Computed values

## CaMnO2 in Pmmn, no. 59, 4 + 4 superlattice
DFT-PBEsol results
remark: not the ground state
average volume per atom: 12 Å3/atom

## TaNbPd in P4/mbm, no. 127, 1 + 1 superlattice
DFT-r2SCAN results
average volume per atom: 17 Å3/atom

## BaMg2Sb2 in I4/mmm, no. 139
r2SCAN+D3(BJ) results
formation enthalpy: -0.9 eV/atom

## Ca2SnPbAsP in P4mm, no. 99, 1 + 1 superlattice
DFT-HSE06 results
average volume per atom: 27 Å3/atom

## CoPb2 in I4/mcm, no. 140
SevenNet-0 (machine-learned potential) results
average volume per atom: 21 Å3/atom

## AgAu2InBi2 in P-4m2, no. 115
SCAN results
mean density of states in a window of roughly ±0.4 eV centred on E_F: 0.363 states/eV per atom

## TiAlB4 in P6/mmm, no. 191, 1 + 1 superlattice
PET-MAD-S 1.6 (machine-learned potential) results
formation enthalpy: -0.5 eV/atom

## AgGaSeS in P-4m2, 2 + 2 superlattice
SevenNet-0+D3(BJ) (machine-learned potential) results
shear modulus (VRH average): 14.56 GPa
Young's modulus (Voigt–Reuss–Hill average): 40.39 GPa
elastic constant C11: 88.07 GPa
elastic constant C12: 32.17 GPa
elastic constant C13: 53.40 GPa
elastic constant C33: 87.58 GPa

## Ta4W2TiAl in P4/mmm, no. 123, 1 + 1 superlattice
DFT-PBEsol results
elastic constant C33: 274.0 GPa
elastic constant C44: 72.42 GPa
Poisson's ratio (Voigt–Reuss–Hill average): 0.339
polycrystalline longitudinal sound velocity: 4.508 km/s
transverse elastic wave velocity in the polycrystal: 2.227 km/s
Debye temperature Θ_D from the average sound velocity: 291.4 K

## Zr2Sn2S4Se3Te in P3m1, no. 156, 2 + 2 superlattice
HSE06+D3(BJ) results
calculated bandgap: 0.0 eV

## Ni4AlGaSi2Ge4 in P1, no. 1, 1 + 1 superlattice
PET-OMat-S (machine-learned potential) results
Debye temperature Θ_D from the average sound velocity: 439.6 K

## Ca2Ni3CuSi2 in P3m1
DFT-HSE06 results
formation enthalpy: -0.5 eV/atom

## TaAgCu2 in I4/mmm, no. 139
EAM (force field) results
bulk elastic modulus: 120 GPa

## SrCaMgH6 in P3m1, no. 156, 1 + 1 superlattice
DFT-HSE06 results
crystallographic density D_x: 2.592 g/cc
avg. NN distance r_NN: 2.046 Å
unit-cell edge length a: 5.377 Å
c: 4.044 Å
average distance from Sr to its 12 nearest neighbors: 2.590 Å
average distance from Ca to its 12 nearest neighbors: 2.581 Å

## La2FeRuGe2 in P-4m2, no. 115, 1 + 1 superlattice
DFT-HSE06 results
bulk elastic modulus: 67 GPa

## Ag2AlGaO4 in P-3m1, no. 164, 3 + 3 superlattice
DFT-r2SCAN results
calculated bandgap: 1.3 eV

## NiPtAl4 in P4/mmm, no. 123, 1 + 1 superlattice
DFT-r2SCAN results
average volume per atom: 16 Å3/atom

## ScAg4Sn in F-43m
rMS-RPBEl results
remark: doubtful: it includes the strain energy of another functional's geometry
formation enthalpy: -0.2 eV/atom

## W3Au in Pm-3n, no. 223
SCAN results
mean density of states in a window of roughly ±0.4 eV centred on E_F: 0.632 states/eV per atom

## MnFeNi4GaSi in P4mm, 2 + 2 superlattice
DFT-r2SCAN results
remark: doubtful: it relaxed to a cell whose proportions differ from the given one's by over 8%
mean density of states in a window of roughly ±0.4 eV centred on E_F: 0.585 states/eV per atom
spin polarisation of the electronic states near the Fermi level: -39.42 %
highest spin moment of any atom: 3.772 μ_B

## GePbC in I41md
DFT (LDA) results
remark: doubtful: the cell's symmetry or starting geometry may have kept it from a lower structure
mean density of states in a window of roughly ±0.4 eV centred on E_F: 0.441 states/eV per atom

## Ba2Sr2AgAuO4F2 in Cm, no. 8, 2 + 2 superlattice
DFT-r2SCAN results
electron effective mass m*: 0.95 m_0

## SnS2 (tin disulfide) in I-42d, no. 122
MACE-MPA-0 (machine-learned potential) results
shear modulus (VRH average): 7.59 GPa
Young's modulus (Voigt–Reuss–Hill average): 18.38 GPa
elastic constant C11: 19.94 GPa
elastic constant C12: -0.90 GPa
elastic constant C13: 12.76 GPa
elastic constant C33: 25.76 GPa

## Zr3Pb in P6_3/mmc, no. 194
r2SCAN-L results
mean density of states in a window of roughly ±0.4 eV centred on E_F: 1.009 states/eV per atom